DFT results

SiHCl3/Ge(100) adsorption system, bare p(2×2) substrate with buckled dimers, coverage 0.78 per nm², reacted: split into SiHCl2 (on Ge) and Cl (on Ge), 1 Si-Cl bond opened
functional: r2SCAN+rVV10
remark: this method missed its lab check; other products may be lower
energy change on reactive adsorption of the gas-phase molecule (negative if exothermic): -1.64 eV

Be,O-codoped wurtzite GaN with 4.17% of the cation sites occupied by Be and 4.17% of the anion sites by O, zero external stress, single Ga46Be2N46O2 SQS cell, lowest-lying free (unconstrained) switching path found, 48-f.u. cell
functional: HSE06 on r2SCAN+rVV10 geometries
remark: not checked against measurements
energy barrier for polarization reversal: 107.2 meV per formula unit

Pt(MeCp)(CH3)2 adsorbed on Pt(111)
functional: rev-vdW-DF2
total net Bader charge summed over the adsorbate atoms: 0.35 e
change in work function due to adsorption of one adsorbate per 1.29 nm²: -1.22 eV
highest unscaled harmonic adsorbate frequency ω_max: 3038 1/cm

pair of neutral Br and Au atoms in vacuum, most stable electronic state found, E = 0 for the dissociated atoms
functional: scalar-relativistic MP2
remark: not checked against measurements
E_int at R = 2.2 Å: -2.620 eV

pristine Mo(110), reaction Mo(NtBu)2(NMe2)2 → Mo(NtBu)2(NMe2)* + NMe2* (Mo(NtBu)2(NMe2)2 = bis(tert-butylimido)bis(dimethylamido)molybdenum) at a full inhibitor layer of acetylacetone (enol) (bound by Hacac → C5H7O2* + ½ H2; 3.3 per nm²), in-plane cell area 1.54 nm², pressure of the gas 10 Pa
functional: transition-state theory on optB88-vdW//r2SCAN+rVV10
remark: not checked against measurements; from a constrained structure, not a true saddle; with estimated vibrations
decadic logarithm of the rate coefficient in s⁻¹ for reaction out of the adsorbed state at 250 °C: -44.9

anatase TiO2 with 1 Hf for Ti in 8 formula units, (101) film at +2% biaxial strain, space group P1
functional: DFT-PBEsol
remark: not checked against measurements
total-energy difference (strained minus stress-free cell): 23.1 meV per formula unit
mean of the two in-plane principal stresses (tension taken as positive): 5.1 GPa

fluorinated rutile SnO2(110) (9.3 F/nm²), reaction Sn* + F* + HCl(g) → SnCl* + HF(g) at a top Sn atom (originally bonded to 5 O and 1 F), surface area of 1.29 nm² per cell
functional: RPBE//r2SCAN+rVV10
remark: not checked against measurements; sensitive to the slab's thickness
energy change on ligand uptake: -0.08 eV

bare Cu(111) vs. a-SiO2 (4.1 OH/nm²), initial uptake of (cyclopentadienyl)tris(dimethylamido)hafnium after the inhibitor 1-hexyne (100 Pa; a layer with a one-molecule gap in each cell wherever it stays), precursor supplied at 10 Pa
functional: transition-state theory on optB88-vdW//r2SCAN+rVV10 (no better than guessing on published processes)
remark: r2SCAN+rVV10 missed its lab check on sticking probabilities; first steps on ideal surfaces, not a film's selectivity; one patch of a glass that a learned potential made; the slab has a lower form; this approach missed its lab check on selectivity; uptake on Cu(111) is rough
log10 of the uptake rate ratio of Cu(111) to SiO2 at 150 °C: -0.1
log10 of the uptake rate ratio of Cu(111) to SiO2 at 250 °C: -28.0
log10 of the uptake rate ratio of Cu(111) to SiO2 at 350 °C: -24.5

dissociative ionization of gaseous Hf(NH3) by electron impact yielding Hf⁺ + NH3 + 2 e⁻
functional: B2GP-PLYP-D3(BJ)//ωB97X-D3(BJ)
remark: not checked against measurements; an atom's spin-orbit lowering may be too small
thermochemical threshold Eth(0 K): 7.10 eV

bare Ru(0001) surface, C atom (bonded to 3 H and C) of intact adsorbed butanal, coverage 0.99 × 10¹⁴ cm⁻²
functional: r2SCAN+rVV10
length of the C–H bond: 1.09 angstrom
C–C bond length: 1.52 angstrom
height above the topmost non-hydrogen atom of the adsorbate-free surface: 4.1 angstrom

pristine W(110), reaction HfCp(NMe2)3 → Hf(C5H5)(NMe2)2* + NMe2* (HfCp(NMe2)3 = (cyclopentadienyl)tris(dimethylamido)hafnium) at a full inhibitor layer of HCOOH (bound by HCOOH → CHO2* + ½ H2; 7.4 per nm²), in-plane cell area 1.48 nm², pressure of the gas 10 Pa
functional: transition-state theory on r2SCAN+rVV10
remark: not checked against measurements; from a constrained structure, not a true saddle; the final products' energy is unknown; the inhibitors move aside, over an unknown barrier; with estimated vibrations
lg(r_net / s⁻¹) per site, competing pathways excluded, T = 150 °C: -52.1
lg(r_net / s⁻¹) per site, competing pathways excluded, T = 250 °C: -43.5
lg(r_net / s⁻¹) per site, competing pathways excluded, T = 350 °C: -37.6

theta-Al2O3, F substituting for O, charge 0, spin 1/2, on the O site with 3 Al at a mean 1.79 Å, about Cs symmetry, nucleus: Al with 3 O at 1.75 to 1.81 Å and 1 F at 1.97 Å, with the most spin, mean of 2 alike
functional: hybrid DFT (HSE06)
remark: this charge is never the stable one
quadrupole coupling constant CQ(²⁷Al): 16.7 MHz
EFG asymmetry parameter η: 0.28
N↑ − N↓ in the atom's Voronoi cell: 0.286 electrons
local s-channel spin population (PAW-sphere projection): 0.056 electrons
p-orbital spin population in the atom's PAW sphere: 0.061 electrons
d-orbital spin population in the atom's PAW sphere: 0.020 electrons

gaseous MoCp(CO)⁻, quintet, anion of: carbonyl(cyclopentadienyl)molybdenum
functional: ωB97X-D3(BJ)
remark: a ground state's spin is unsure
zero-point vibrational energy: 2.463 eV

the reaction CH3NCH* → CH3* + HCN* on Si/Ti-terminated Ti5Si3(0001)
functional: harmonic transition-state theory on RPBE//rev-vdW-DF2
remark: its magnetic state may differ from rev-vdW-DF2's; the program warned about an electronic state
lg(k_fwd/s⁻¹) at 200 °C: 3.2
lg(k_fwd/s⁻¹) at 300 °C: 5.2
lg(k_fwd/s⁻¹) at 400 °C: 6.5
log₁₀(k_−1/s⁻¹), reverse step, per site with θ = 1 for each reacting adsorbate, T = 300 °C: -9.8

hydrogenated amorphous silicon carbonitride (SiCN:H) with 39% H (modelled as Si36N22C28H54), reaction Si-CH3 + NH3 → Si-NH2 + CH4 of one molecule with one Si-CH3 bond, at one 1.86 Å bond picked for a low transition state, with the attacked Si bonded to 2 N and 2 C, and the leaving C to 3 H and 1 Si at angles of 110°, 111° and 112° to the bond
functional: r2SCAN+rVV10
remark: barely checked against measurements; the glass is a bond-switching model; probably about 0.2 eV too low, to judge by coupled cluster on molecules
saddle-point energy (isolated molecule + pristine glass taken as zero): 1.67 eV
transition-state energy above the molecule's lowest state beside the bond: 2.05 eV

bixbyite In2O3 (Ia-3), Si-O pair (Si_In–O_i), charge +2, spin 1/2, on the In site with 6 O at a mean 2.19 Å, about C1 symmetry, nucleus: O with 1 O at 1.32 Å and 3 In at 2.21 to 2.49 Å, 1.32 Å from the atom with the most spin
functional: hybrid DFT (HSE06)
p-orbital spin population in the atom's PAW sphere: 0.281 electrons